At the r2SCAN level, GaBaK (Cmcm, #63) shows a redness a* less yellowness b* of -12.4. At the r2SCAN level, Y4ZrRh5 (P4/mmm) shows a redness a* less yellowness b* of -5.0. According to r2SCAN, Ti3Sc2Ge4 (P21/c, #14) has a redness a* less yellowness b* of -2.9. At the r2SCAN level, CdCu2Sm2 (P4/mbm, #127) shows a redness a* less yellowness b* of -8.7. At the r2SCAN level, Ni6Zn2C (P4/mmm) shows a redness a* less yellowness b* of -11.6. According to r2SCAN, Zr3Y2Si4 (P21/c, #14) has a redness a* less yellowness b* of -1.6. According to r2SCAN, NbHf4N4 (I4/m, #87) has a redness a* less yellowness b* of -5.8. According to r2SCAN, ZrTiC (C2/m) has a redness a* less yellowness b* of -3.3.